Q: What does ωB97X-D3(BJ) give for the Nb(CH₃O)₅ + Si₂H₆ → Nb(CH₃O)₄(SiH₃) + SiH₃OCH₃ silylation transition state in the gas phase (singlet path)?
A: The r_Si–O (forming bond) is 1.81 Å and the MBO of the forming Si–O bond is 0.61.

Q: What does r2SCAN give for sudburyite (PdSb) in P63/mmc?
A: The unit-cell parameter a is 4.109 Å and the length of lattice vector c is 5.643 Å.
Experimentally, it has a = 4.076, c = 5.594 Å (hP4, X-ray diffraction).

Task: estimate the r2SCAN result for a Si dangling bond (backed by three C) with added H near the interface of SiO2 on the polar faces of 4H-SiC (0.8 Å into the 4H-SiC from interface 1, the Si face, (0001), of 4H-SiC against SiO2) (remark: one site in one model; shallow levels aren't counted; a lower structure may be missing).
Answer: lowest-energy charge state throughout the 4H-SiC gap 0.00 e

Task: estimate the HSE06 on r2SCAN geometries result for an O atom (bonded to 2 In and 1 Zn; 2.89 Å from the defect) at an O vacancy (charge +2; the missing O was bonded to 3 In and 1 Zn; nearest metals In at 2.4 Å, In at 2.4 Å, In at 2.5 Å, Zn at 2.5 Å and Zn at 3.2 Å) in amorphous In-Ga-Zn oxide (In:Ga:Zn = 4:1:1) (remark: such values missed their lab check; a learned potential made the glass).
Answer: ¹⁷O NMR quadrupolar coupling parameter C_Q 5.98 MHz

Q: What does r2SCAN give for an O atom (bonded to 1 Ga and 3 Zn; 2.85 Å from the defect) at interstitial H (charge -1; as H on metal; nearest metals Zn at 1.6 Å, Zn at 1.7 Å, Zn at 2.7 Å, Zn at 3.0 Å and Zn at 3.0 Å) in amorphous In-Ga-Zn oxide (In:Ga:Zn = 1:3:6) (remark: not checked against measurements; a learned potential made the glass; usually not the lowest form at this charge; without the cell's charged background, about 0.2 eV higher per unit of positive charge; with the core hole its sign may differ)?
A: The initial-state O 1s core-level shift (CLS) from the mean O binding energy in the defect-free film is 0.30 eV and the initial-state O 1s core-level binding energy shift relative to the same atom in the defect-free structure is -0.10 eV.

Task: estimate the r2SCAN+rVV10//PBE0-D3(BJ) result for the gas-phase reaction Al(N(CH3)2)2(acac) → Al(N(CH3)2)2 + acac (acac: acetylacetonate) (remark: not checked against measurements).
Answer: heat of reaction, ΔH, at 298 K 550.7 kJ mol⁻¹

Q: What does r2SCAN give for interstitial H in amorphous In-Ga-Zn oxide (In:Ga:Zn = 4:2:3) (charge -1, with H bonded to Zn at 1.59 Å, Zn at 1.75 Å, and 2.41 Å from the nearest O) (remark: a learned potential made the glass; this method's wavenumbers just missed their lab check)?
A: The highest-frequency H vibrational mode (harmonic) is 1678 cm^-1 and the Bader charge of H is -0.39 e.

Task: estimate the PBEsol (partly with r2SCAN force constants) + T-matrix and Boltzmann transport result for Pt(C) in 3C-SiC in F4̄3m (charge +2, no free-carrier scattering, 1e20 defects/cm³) (remark: the same calculation in r2SCAN missed its lab check on dopants that give free carriers; the defect's scattering is probably a little low; from a small supercell, whose images affect the defect strongly).
Answer: reduction in lattice thermal conductivity at 300 K 67 % and 300 K thermal resistivity rise due to defects 4.2 m K/kW

Task: estimate the HSE06 (relaxed in HSE06) result for interstitial H in amorphous In-Zn oxide (In:Zn = 1:2) (remark: a learned potential made the glass; the activation energy is too high, to judge by measurements).
Answer: standard deviation over samples of the barrier to long-range migration out of the deepest site, charge state +1 0.11 eV

Q: What does ωB97X-D3(BJ) give for gaseous Pt(OAc)2⁺ (doublet, cation of: bis(acetato)platinum)?
A: The zero-point energy is 2.829 eV.

Q: What does r2SCAN+rVV10 give for the band of the wag of OH2 bonded to Hf (mixed with the rock of OH2 bonded to Hf; the higher in wavenumber of 2 such; 3 modes per cell) on hydroxylated monoclinic HfO2(-111), with 2.3 terminal OH, 2.3 bridging OH and 2.3 H2O per nm² (1.3 nm² cell) (remark: not checked against measurements)?
A: The infrared intensity per cell for polarization perpendicular to the surface is 220 km/mol.

Q: What does PBEsol + Boltzmann transport give for Al-terminated θ-CuAl2(110) roughened by 0.75 monolayer of its own atoms on random lattice sites (mean of 2 samples, cut with its top layer 1.35 Å above the next (Al) layer, termination variant 1, 163 Å² surface cell) (remark: the same calculation in r2SCAN missed its lab check on pure metals)?
A: The surface diffuseness 1 − p (0 = fully specular) is 0.868, the surface-scattering contribution to the resistivity–thickness product per surface, thick-film limit, averaged over current directions is 10.84 μΩ cm nm, the (ρ_film − ρ0)·t/2 for a thick film with two identical surfaces, j ∥ [001] is 10.08 μΩ cm nm and the (ρ_film − ρ0)·t/2 for a thick film with two identical surfaces, j ∥ [11̄0] is 11.60 μΩ cm nm.

Task: estimate the RPBE on r2SCAN+rVV10 geometries result for one Ag atom on free-standing monolayer 1H-WS2 with a vacancy of one W and all its six S neighbours (remark: the same calculation in r2SCAN+rVV10 missed its lab check; the empty opening is metastable).
Answer: Eb at the lowest-energy site, relative to the free atom (positive = bound) 3.88 eV and energy at the most stable site relative to an adatom on the pristine sheet -3.85 eV

Task: estimate the CCSD(T)//ωB97X-D3(BJ) result for the metathesis reaction WF₆ + SiH₂Cl₂ → WHF₅ + SiHCl₂F in the gas phase (remark: not checked against measurements; its basis overbinds saddles with such heavy atoms, so the barrier is probably too low).
Answer: activation enthalpy ΔH‡ at 298 K for the singlet pathway from isolated reactants 101.1 kJ mol⁻¹

Task: estimate the r2SCAN on r2SCAN+rVV10 geometries result for the reaction Si-H + HBr → Si-Br + H2 of one molecule with one Si-H bond in a-SiN:H ([H] = 20 at.%, cell composition Si₄₄N₆₂H₂₆) (at one 1.48 Å bond picked for a low transition state, with the attacked Si bonded to H at 1.48, N at 1.72, N at 1.73 and N at 1.75 Å, and the leaving H to 1 Si) (remark: barely checked against measurements; the glass is a bond-switching model; probably about 0.2 eV too low, to judge by coupled cluster on molecules).
Answer: ETS (vs. free gas + empty glass) 1.14 eV and reaction barrier measured from the molecule's most stable state beside the bond 1.52 eV

Task: estimate the r2SCAN+rVV10 result for a C atom (in C2H5Zn; bonded to 3 H and C) of reacted ZnEt2 (split into C2H5Zn (on Ge) and C2H5 (on Ge)) on unpassivated germanium (100) in the p(2×2) tilted-dimer structure (coverage 0.78 per nm²) (remark: other products may be lower).
Answer: min. C-H bond distance 1.09 Å, longest C–H bond 1.10 Å, d(C–C) 1.53 Å and vertical distance above the highest heavy atom of the adsorbate-free surface 2.3 Å

Q: What does PBEsol give for wurtzite GaN with Y on 8.33% of the cation sites ((0001) film at 0% biaxial strain, one quasi-random Ga44Y4N48 cell) (remark: not checked against measurements)?
A: The thickness-extensional coupling factor squared, k_t² is 3.4 %.

Task: estimate the DD-PBE0 on HSE06 geometries result for Zn(Si) in diamond cubic Si in Fd3̄m (charge 0, spin 1, about C3v symmetry, nucleus: Si with 4 Si at 2.35 to 2.37 Å, 3.84 Å from the atom with the most spin, mean of 6 alike) (remark: the ground state is unsure; sensitive to the k-mesh; the isotropic part lacks core polarization).
Answer: ²⁹Si isotropic hyperfine coupling constant -1.47 MHz and anisotropic ²⁹Si hyperfine constant b (A∥ = a + 2b) -2.06 MHz

Q: What does r2SCAN+rVV10//rev-vdW-DF2 give for CH₂NH* dissociation to CH₂N* + H* over the Ru/Si-terminated CsCl-type RuSi(110) slab (remark: the same calculation in rev-vdW-DF2 missed its lab check)?
A: The energy barrier for the surface reaction from the adsorbed initial state is 0.83 eV and the apparent activation energy relative to the gas-phase reactant is -0.56 eV.

Task: estimate the harmonic transition-state theory on rev-vdW-DF2 result for the reaction Mo((CH3)3CN)* + O* → Mo(CH3C(CH2)(CH3)N)* + OH* on Mo(111) (remark: this method missed its lab check on barriers).
Answer: log10 of the forward rate coefficient in s⁻¹ per surface site at 200 °C, for unit coverages of the reactants 2.3, log10 of the forward rate coefficient in s⁻¹ per surface site at 300 °C, for unit coverages of the reactants 4.1, log10 of the forward rate coefficient in s⁻¹ per surface site at 400 °C, for unit coverages of the reactants 5.4 and base-10 logarithm of the per-site reverse rate constant in s⁻¹ at 300 °C and unit coverages 8.5

Q: What does a mean-field microkinetic model on r2SCAN+rVV10//rev-vdW-DF2 (worse than guessing on published processes) give for thermal ALD of Mo₃Si on Si-terminated Mo₃Si(110) using MoCl₄, Si₂Cl₆ and H₂ in sequence (doses: 10 Pa for 2 s then 100 Pa for 10 s then 100 Pa for 10 s, with 5 s purges) (remark: this model missed its lab check; self-limited growth; the amount may depend on the film's assumed reach)?
A: The net growth per cycle (GPC) of Mo at 200 °C is 3.0 atoms/nm² and the net growth per cycle (GPC) of Si at 200 °C is 1.4 atoms/nm².

Task: estimate the r2SCAN+rVV10 result for a shorted capacitor of wurtzite GaN (0001) between Ta(110) electrodes (8 cation planes thick, bcc Ta strained to fit the film, single domain) (remark: not checked against measurements).
Answer: minimum principal strain of the electrode matched to the film (tensile positive) -3.4 % and maximum principal strain of the electrode matched to the film (tensile positive) -1.4 %

Q: What does rev-vdW-DF2 give for adsorbed CH₂CHCO on Rh(111) (remark: this method missed its lab check)?
A: The formation energy relative to CH₄(g), H₂O(g) and H₂(g) is 2.73 eV.

Q: What does RPBE-D3//r2SCAN+rVV10 give for AlCl₃ adsorbed on GaN(101̄0) with one OH on each top Ga and one H on each top N (coverage 1.01 per nm², intact) (remark: not checked against measurements; counts from the monomer, though the vapour can be largely dimers; at best metastable, as a reacted form is lower in r2SCAN+rVV10)?
A: The adsorption energy E_ads (negative = exothermic) is -2.03 eV.

Q: What does LAK on r2SCAN geometries give for Zr-substituted In₂O₃ (Ia-3, 3.12% of In atoms replaced, dopant density 9.5×10²⁰ cm⁻³) (periodic array of neutral dopants, site beside 6 O, at the undoped r2SCAN lattice, site symmetry 2, no spin-orbit coupling) (remark: not checked against measurements; another form is close in energy, and other methods may prefer it)?
A: The center of the conduction-band Zr d level relative to the valence band edge is 5.35 eV, the lower edge of the resonant Zr d level in the CB with respect to the VBM is 4.84 eV, the upper edge of the Zr d level in the conduction band relative to the VBM is 5.79 eV, the Zr d-level filling in the conduction band is 0.0 % and the fraction of the conduction-band Zr d level localized on Zr is 47 %.

Q: What does HSE06 on r2SCAN geometries give for an O atom (bonded to 2 In, 1 Ga and 1 Zn; 3.51 Å from the defect) at interstitial H (charge -1; as H on metal; nearest metals In at 1.7 Å, Zn at 1.9 Å, Ga at 2.3 Å, Ga at 2.9 Å and In at 3.3 Å) in amorphous oxide with a metal composition of In:Ga:Zn = 1:3:2 (remark: such values missed their lab check; a learned potential made the glass; usually not the lowest form at this charge)?
A: The ¹⁷O NMR quadrupolar coupling parameter C_Q is -2.88 MHz.

Q: What does RPBE give for Rh_4 on θ-TaN(0001) terminated by 1 ML NH at the next N sites (lowest form found, unreacted with the surface) (remark: the same calculation in r2SCAN+rVV10 missed its lab check; rests on an intact structure that is metastable against reacting with the surface; an idealized termination)?
A: The binding energy per atom relative to isolated adatoms (positive = bound) is 1.66 eV, the E_detach (one atom to an isolated adatom) is 3.03 eV, the formation energy per atom relative to the bulk metal is 2.41 eV, the binding energy per atom relative to free atoms (positive = bound) is 2.58 eV and the energy required to break up into separate 2- and 2-atom clusters on the surface is 3.67 eV.

Q: What does r2SCAN-D4/SMD//B3LYP-D4 with 12 explicit outer waters give for the aqueous half-reaction [Sn(H2O)6]⁴⁺ + 2 e⁻ ⇌ [Sn(H2O)5]²⁺ + H2O (remark: the method's mean absolute error on like measurements is 0.30 V)?
A: The E° vs SHE is 0.43 V.

Q: What does ωB97X-D3(BJ) give for gaseous SeF5⁺ (singlet, cation of: selenium pentafluoride)?
A: The shortest center-to-ligand Se-F distance is 1.642 Å, the max. central atom-ligand distance d(Se-F) is 1.662 Å, the θ_min(F–Se–F) is 90 deg and the max. bond angle F-Se-F is 180 deg.

Task: estimate the r2SCAN result for 4H-SiC (P63mc) with In on 2.08% of the C sites (1.0×10²¹ cm⁻³) (periodic array of neutral dopants, site beside 4 Si (hexagonal), at the undoped r2SCAN lattice, site symmetry 3m, no spin-orbit coupling) (remark: not checked against measurements; another form is close in energy, and other methods may prefer it).
Answer: theoretical centre of gravity of the majority-spin impurity band in the band gap above the top of the valence band 1.28 eV, theoretical lower edge of the spin-up (majority) impurity band in the bandgap relative to EV 1.15 eV, theoretical majority-spin in-gap impurity band maximum above the valence band edge 1.41 eV, electron filling of the in-gap majority-spin dopant band 100 %, fraction of the majority-spin in-gap impurity band localized on In 31 % and contribution from the neighbours of In to the impurity band in the band gap (majority spin) 25 %

Q: What does r2SCAN-D4//ωB97X-D3(BJ) give for the gas-phase dissociative ionization e⁻ + TiCl2(NEt2) → TiCl(NEt2)⁺ + Cl + 2 e⁻ (remark: not checked against measurements)?
A: The thermochemical threshold at 0 K is 11.10 eV.

Q: What does HSE06 give for La(In) in bixbyite In₂O₃ in Ia3̄ (on the 24d site with 6 O neighbours at a mean 2.19 Å, with the pure elements as reservoirs) (remark: a hybrid suits this metal reservoir poorly; not checked against measurements)?
A: The defect formation energy at mid-gap is -3.86 eV, the energetically most favorable charge state, Fermi level halfway between VBM and CBM is 0.00 e, the defect formation energy at the valence band maximum (q = +2) is -4.59 eV and the defect formation energy at the valence band maximum (q = 0) is -3.86 eV.